Relaxed structures from a DFT study of RuCp2 adsorbed on bare anatase TiO2(001)

They can include metastable forms and reference structures, such as a clean host or a free molecule. Learned potentials proposed many of the starting structures, and made any amorphous part.

A slab (C10H10O72RuTi36), relaxed in r2SCAN+rVV10 with the first 54 atoms held:
129
Lattice="11.3252 0 0 0 11.3252 0 0 0 29" pbc="T T F"
O 3.769 2.027 5
O 7.544 2.027 5
O 11.319 2.027 5
O 3.769 5.802 5
O 7.544 5.802 5
O 11.319 5.802 5
O 3.769 9.577 5
O 7.544 9.577 5
O 11.319 9.577 5
Ti 3.769 3.681 5.552
Ti 7.544 3.681 5.552
Ti 11.319 3.681 5.552
Ti 3.769 7.456 5.552
Ti 7.544 7.456 5.552
Ti 11.319 7.456 5.552
Ti 3.769 11.231 5.552
Ti 7.544 11.231 5.552
Ti 11.319 11.231 5.552
O 1.882 0.134 5.915
O 5.657 0.134 5.915
O 9.432 0.134 5.915
O 1.882 3.909 5.915
O 5.657 3.909 5.915
O 9.432 3.909 5.915
O 1.882 7.684 5.915
O 5.657 7.684 5.915
O 9.432 7.684 5.915
O 3.769 3.637 7.476
O 7.544 3.637 7.476
O 11.319 3.637 7.476
O 3.769 7.412 7.476
O 7.544 7.412 7.476
O 11.319 7.412 7.476
O 3.769 11.187 7.476
O 7.544 11.187 7.476
O 11.319 11.187 7.476
Ti 1.881 3.761 7.87
Ti 5.657 3.761 7.87
Ti 9.432 3.761 7.87
Ti 1.881 7.536 7.87
Ti 5.657 7.536 7.87
Ti 9.432 7.536 7.87
Ti 1.881 11.311 7.87
Ti 5.657 11.311 7.87
Ti 9.432 11.311 7.87
O 1.881 1.839 8.29
O 5.657 1.839 8.29
O 9.432 1.839 8.29
O 1.881 5.614 8.29
O 5.657 5.614 8.29
O 9.432 5.614 8.29
O 1.881 9.389 8.29
O 5.657 9.389 8.29
O 9.432 9.389 8.29
O 1.9 7.507 9.847
O 9.415 7.506 9.849
O 1.819 3.719 9.869
O 5.655 3.717 9.855
O 9.493 3.718 9.87
O 5.658 7.499 9.862
O 1.911 11.276 9.852
O 5.653 11.289 9.858
O 9.4 11.276 9.85
Ti 1.85 1.87 10.269
Ti 5.652 1.877 10.286
Ti 9.454 1.868 10.27
Ti 1.831 5.645 10.299
Ti 5.657 5.646 10.283
Ti 9.487 5.643 10.3
Ti 1.903 9.408 10.255
Ti 5.657 9.426 10.268
Ti 9.412 9.407 10.255
O 11.319 9.299 10.634
O 11.317 1.626 10.691
O 3.74 1.782 10.694
O 7.561 1.781 10.69
O 3.773 5.483 10.673
O 7.544 5.482 10.674
O 11.321 5.598 10.686
O 3.784 9.297 10.663
O 7.532 9.299 10.664
O 5.651 2.036 12.24
O 5.659 5.805 12.247
O 1.91 5.932 12.208
O 9.41 5.916 12.215
O 1.893 9.57 12.199
O 5.657 9.646 12.229
O 9.423 9.583 12.201
O 9.5 2.033 12.258
O 1.799 2.052 12.268
Ti 11.32 9.445 12.538
Ti 7.554 1.85 12.597
Ti 3.75 1.851 12.601
Ti 3.756 5.587 12.575
Ti 7.561 5.58 12.573
Ti 3.779 9.378 12.591
Ti 7.536 9.381 12.591
Ti 11.318 1.572 12.652
Ti 0 6.095 12.765
O 7.594 3.911 13.145
O 7.519 7.743 13.15
O 3.732 0.205 13.177
O 7.573 0.206 13.185
O 3.719 3.92 13.151
O 3.802 7.741 13.153
O 0.012 11.255 13.168
O 11.318 7.908 13.39
O 0.017 5.012 13.993
H 10.172 3.213 14.468
H 1.519 3.168 14.68
C 10.738 2.398 14.903
C 0.863 2.399 15.061
C 10.228 1.255 15.619
H 9.192 0.955 15.666
C 1.207 1.252 15.844
H 2.209 0.953 16.113
C 0.008 0.56 16.189
H 11.275 10.975 16.765
Ru 11.248 2.601 16.983
H 10.088 5.251 17.086
H 1.398 5.043 17.537
C 10.559 4.523 17.729
C 0.636 4.409 17.963
H 8.839 3.298 18.476
C 9.902 3.48 18.451
C 0.85 3.291 18.827
C 10.902 2.716 19.129
H 1.805 2.942 19.188
H 10.726 1.859 19.761

A slab (C10H10O72RuTi36), relaxed in r2SCAN+rVV10 with the first 54 atoms held:
129
Lattice="11.3252 0 0 0 11.3252 0 0 0 29" pbc="T T F"
O 3.769 2.027 5
O 7.544 2.027 5
O 11.319 2.027 5
O 3.769 5.802 5
O 7.544 5.802 5
O 11.319 5.802 5
O 3.769 9.577 5
O 7.544 9.577 5
O 11.319 9.577 5
Ti 3.769 3.681 5.552
Ti 7.544 3.681 5.552
Ti 11.319 3.681 5.552
Ti 3.769 7.456 5.552
Ti 7.544 7.456 5.552
Ti 11.319 7.456 5.552
Ti 3.769 11.231 5.552
Ti 7.544 11.231 5.552
Ti 11.319 11.231 5.552
O 1.882 0.134 5.915
O 5.657 0.134 5.915
O 9.432 0.134 5.915
O 1.882 3.909 5.915
O 5.657 3.909 5.915
O 9.432 3.909 5.915
O 1.882 7.684 5.915
O 5.657 7.684 5.915
O 9.432 7.684 5.915
O 3.769 3.637 7.476
O 7.544 3.637 7.476
O 11.319 3.637 7.476
O 3.769 7.412 7.476
O 7.544 7.412 7.476
O 11.319 7.412 7.476
O 3.769 11.187 7.476
O 7.544 11.187 7.476
O 11.319 11.187 7.476
Ti 1.881 3.761 7.87
Ti 5.657 3.761 7.87
Ti 9.432 3.761 7.87
Ti 1.881 7.536 7.87
Ti 5.657 7.536 7.87
Ti 9.432 7.536 7.87
Ti 1.881 11.311 7.87
Ti 5.657 11.311 7.87
Ti 9.432 11.311 7.87
O 1.881 1.839 8.29
O 5.657 1.839 8.29
O 9.432 1.839 8.29
O 1.881 5.614 8.29
O 5.657 5.614 8.29
O 9.432 5.614 8.29
O 1.881 9.389 8.29
O 5.657 9.389 8.29
O 9.432 9.389 8.29
O 1.895 3.729 9.85
O 5.657 3.728 9.853
O 9.419 3.729 9.85
O 1.871 7.504 9.86
O 5.657 7.505 9.858
O 9.443 7.504 9.86
O 1.874 11.272 9.862
O 5.657 11.271 9.858
O 9.44 11.272 9.862
Ti 1.881 1.877 10.272
Ti 5.657 1.876 10.27
Ti 9.432 1.877 10.272
Ti 1.884 5.647 10.27
Ti 5.657 5.649 10.269
Ti 9.43 5.647 10.27
Ti 1.867 9.426 10.288
Ti 5.657 9.426 10.28
Ti 9.447 9.426 10.288
O 11.319 1.78 10.646
O 3.772 1.745 10.653
O 7.541 1.744 10.654
O 3.77 5.523 10.659
O 7.544 5.523 10.659
O 11.319 5.5 10.658
O 3.764 9.302 10.684
O 7.55 9.303 10.684
O 11.319 9.312 10.711
O 1.89 2.049 12.215
O 5.657 2.038 12.22
O 9.424 2.049 12.215
O 1.884 5.774 12.226
O 5.657 5.78 12.222
O 9.43 5.774 12.226
O 5.657 9.561 12.245
O 1.874 9.543 12.266
O 9.439 9.543 12.266
Ti 3.772 1.805 12.576
Ti 7.542 1.805 12.576
Ti 11.319 1.844 12.576
Ti 3.773 5.558 12.583
Ti 7.541 5.558 12.583
Ti 11.319 5.551 12.575
Ti 3.772 9.323 12.6
Ti 7.542 9.323 12.6
Ti 11.32 9.298 12.661
O 3.769 0.151 13.123
O 7.544 0.151 13.123
O 11.32 0.202 13.111
O 11.32 7.606 13.088
O 3.779 7.655 13.125
O 7.535 7.656 13.125
O 3.775 3.91 13.154
O 7.539 3.91 13.154
O 11.319 3.908 13.176
H 1.914 10.765 14.533
H 9.406 10.768 14.537
H 1.915 8.047 14.75
H 9.401 8.051 14.752
C 1.862 10.186 15.443
C 9.459 10.19 15.447
C 1.86 8.756 15.562
C 9.459 8.76 15.564
Ru 11.324 9.548 16.406
C 1.793 10.735 16.757
C 9.532 10.738 16.761
C 1.791 8.432 16.949
H 1.779 0.461 17.004
H 9.548 0.463 17.008
C 9.53 8.434 16.951
H 1.776 7.437 17.367
H 9.546 7.439 17.368
C 1.748 9.653 17.688
C 9.576 9.655 17.691
H 1.691 9.743 18.762
H 9.636 9.744 18.765

A slab (C10H10O72RuTi36), relaxed in r2SCAN+rVV10 with the first 54 atoms held:
129
Lattice="11.3252 0 0 0 11.3252 0 0 0 29" pbc="T T F"
O 3.769 2.027 5
O 7.544 2.027 5
O 11.319 2.027 5
O 3.769 5.802 5
O 7.544 5.802 5
O 11.319 5.802 5
O 3.769 9.577 5
O 7.544 9.577 5
O 11.319 9.577 5
Ti 3.769 3.681 5.552
Ti 7.544 3.681 5.552
Ti 11.319 3.681 5.552
Ti 3.769 7.456 5.552
Ti 7.544 7.456 5.552
Ti 11.319 7.456 5.552
Ti 3.769 11.231 5.552
Ti 7.544 11.231 5.552
Ti 11.319 11.231 5.552
O 1.882 0.134 5.915
O 5.657 0.134 5.915
O 9.432 0.134 5.915
O 1.882 3.909 5.915
O 5.657 3.909 5.915
O 9.432 3.909 5.915
O 1.882 7.684 5.915
O 5.657 7.684 5.915
O 9.432 7.684 5.915
O 3.769 3.637 7.476
O 7.544 3.637 7.476
O 11.319 3.637 7.476
O 3.769 7.412 7.476
O 7.544 7.412 7.476
O 11.319 7.412 7.476
O 3.769 11.187 7.476
O 7.544 11.187 7.476
O 11.319 11.187 7.476
Ti 1.881 3.761 7.87
Ti 5.657 3.761 7.87
Ti 9.432 3.761 7.87
Ti 1.881 7.536 7.87
Ti 5.657 7.536 7.87
Ti 9.432 7.536 7.87
Ti 1.881 11.311 7.87
Ti 5.657 11.311 7.87
Ti 9.432 11.311 7.87
O 1.881 1.839 8.29
O 5.657 1.839 8.29
O 9.432 1.839 8.29
O 1.881 5.614 8.29
O 5.657 5.614 8.29
O 9.432 5.614 8.29
O 1.881 9.389 8.29
O 5.657 9.389 8.29
O 9.432 9.389 8.29
O 1.847 7.505 9.846
O 5.691 7.505 9.846
O 1.9 3.724 9.863
O 5.638 3.724 9.863
O 9.432 3.718 9.856
O 9.432 7.501 9.86
O 1.894 11.276 9.861
O 5.645 11.276 9.861
O 9.432 11.282 9.857
Ti 1.909 1.876 10.286
Ti 5.63 1.876 10.285
Ti 9.432 1.875 10.283
Ti 9.432 5.647 10.272
Ti 1.888 5.65 10.274
Ti 5.651 5.65 10.274
Ti 1.874 9.418 10.268
Ti 5.665 9.418 10.268
Ti 9.432 9.427 10.271
O 3.769 5.587 10.643
O 3.769 1.749 10.7
O 0.006 1.752 10.685
O 7.534 1.752 10.684
O 7.553 5.495 10.663
O 11.311 5.496 10.663
O 3.769 9.252 10.655
O 7.55 9.307 10.667
O 11.314 9.306 10.667
O 9.432 2.023 12.243
O 9.432 5.793 12.236
O 1.858 5.866 12.204
O 5.68 5.866 12.204
O 1.877 9.54 12.223
O 5.661 9.541 12.223
O 9.432 9.596 12.23
O 1.908 2.009 12.262
O 5.632 2.008 12.259
Ti 0.003 1.799 12.595
Ti 7.537 1.799 12.594
Ti 7.542 5.569 12.579
Ti 11.322 5.569 12.58
Ti 3.769 5.717 12.594
Ti 3.769 9.329 12.564
Ti 7.549 9.348 12.592
Ti 11.315 9.348 12.593
Ti 3.77 1.695 12.677
O 3.768 0.004 13.039
O 0.007 0.149 13.174
O 7.533 0.149 13.174
O 0.023 3.915 13.155
O 7.515 3.914 13.155
O 3.77 4.128 13.197
O 3.769 7.704 13.236
O 7.567 7.703 13.157
O 11.297 7.703 13.157
H 5.137 2.926 14.836
H 2.443 2.93 14.867
C 3.066 2.117 15.211
C 4.519 2.114 15.194
C 2.64 0.887 15.809
C 4.955 0.883 15.781
H 1.616 0.574 15.938
H 5.981 0.565 15.883
C 3.801 0.134 16.152
H 3.804 10.481 16.608
Ru 3.818 2.032 17.241
H 2.547 4.541 18.018
H 5.239 4.459 18.019
C 3.155 3.743 18.415
C 4.583 3.7 18.416
C 2.676 2.542 19.021
C 4.987 2.473 19.023
H 6.004 2.144 19.172
H 1.642 2.276 19.17
C 3.809 1.755 19.396
H 3.78 0.792 19.88

A slab (C10H10O72RuTi36), relaxed in r2SCAN+rVV10 with the first 54 atoms held:
129
Lattice="11.3252 0 0 0 11.3252 0 0 0 29" pbc="T T F"
O 3.769 2.027 5
O 7.544 2.027 5
O 11.319 2.027 5
O 3.769 5.802 5
O 7.544 5.802 5
O 11.319 5.802 5
O 3.769 9.577 5
O 7.544 9.577 5
O 11.319 9.577 5
Ti 3.769 3.681 5.552
Ti 7.544 3.681 5.552
Ti 11.319 3.681 5.552
Ti 3.769 7.456 5.552
Ti 7.544 7.456 5.552
Ti 11.319 7.456 5.552
Ti 3.769 11.231 5.552
Ti 7.544 11.231 5.552
Ti 11.319 11.231 5.552
O 1.882 0.134 5.915
O 5.657 0.134 5.915
O 9.432 0.134 5.915
O 1.882 3.909 5.915
O 5.657 3.909 5.915
O 9.432 3.909 5.915
O 1.882 7.684 5.915
O 5.657 7.684 5.915
O 9.432 7.684 5.915
O 3.769 3.637 7.476
O 7.544 3.637 7.476
O 11.319 3.637 7.476
O 3.769 7.412 7.476
O 7.544 7.412 7.476
O 11.319 7.412 7.476
O 3.769 11.187 7.476
O 7.544 11.187 7.476
O 11.319 11.187 7.476
Ti 1.881 3.761 7.87
Ti 5.657 3.761 7.87
Ti 9.432 3.761 7.87
Ti 1.881 7.536 7.87
Ti 5.657 7.536 7.87
Ti 9.432 7.536 7.87
Ti 1.881 11.311 7.87
Ti 5.657 11.311 7.87
Ti 9.432 11.311 7.87
O 1.881 1.839 8.29
O 5.657 1.839 8.29
O 9.432 1.839 8.29
O 1.881 5.614 8.29
O 5.657 5.614 8.29
O 9.432 5.614 8.29
O 1.881 9.389 8.29
O 5.657 9.389 8.29
O 9.432 9.389 8.29
O 1.875 3.728 9.855
O 5.656 3.727 9.856
O 9.44 3.728 9.855
O 1.888 7.502 9.858
O 5.657 7.502 9.859
O 9.426 7.502 9.858
O 1.883 11.276 9.857
O 5.657 11.277 9.858
O 9.431 11.276 9.857
Ti 1.879 1.876 10.273
Ti 5.657 1.875 10.275
Ti 9.435 1.876 10.273
Ti 1.881 5.65 10.275
Ti 5.657 5.65 10.275
Ti 9.433 5.65 10.275
Ti 1.884 9.426 10.278
Ti 5.657 9.426 10.28
Ti 9.43 9.426 10.278
O 11.32 1.74 10.666
O 3.767 1.758 10.663
O 7.546 1.76 10.662
O 3.77 5.515 10.668
O 7.544 5.514 10.668
O 11.32 5.528 10.668
O 3.77 9.307 10.675
O 7.543 9.307 10.675
O 11.319 9.294 10.671
O 1.877 2.032 12.226
O 5.657 2.009 12.231
O 9.437 2.033 12.226
O 1.881 5.784 12.232
O 5.657 5.796 12.235
O 9.433 5.783 12.231
O 1.879 9.574 12.235
O 5.657 9.563 12.243
O 9.434 9.574 12.235
Ti 3.764 1.804 12.586
Ti 7.55 1.805 12.585
Ti 11.319 1.794 12.592
Ti 3.767 5.556 12.589
Ti 7.546 5.556 12.589
Ti 11.32 5.564 12.594
Ti 3.766 9.34 12.602
Ti 7.548 9.339 12.602
Ti 11.319 9.34 12.593
O 3.744 0.146 13.126
O 7.57 0.147 13.123
O 3.768 3.901 13.142
O 7.545 3.901 13.143
O 3.74 7.672 13.111
O 7.575 7.67 13.105
O 11.319 0.143 13.152
O 11.32 3.914 13.153
O 11.319 7.687 13.152
H 5.653 7.421 14.422
H 5.652 11.257 14.505
C 5.672 7.432 15.498
C 5.673 11.165 15.578
H 3.501 7.448 16.034
H 7.861 7.437 15.959
H 7.863 11.145 16.033
H 3.504 11.141 16.119
C 6.843 7.448 16.317
C 4.531 7.453 16.357
C 4.534 11.106 16.438
C 6.846 11.108 16.392
Ru 5.696 9.27 16.694
C 4.996 7.478 17.707
C 6.425 7.475 17.682
C 5.002 11.017 17.784
C 6.431 11.018 17.756
H 7.073 7.49 18.545
H 4.379 7.496 18.592
H 7.081 10.964 18.616
H 4.387 10.961 18.668
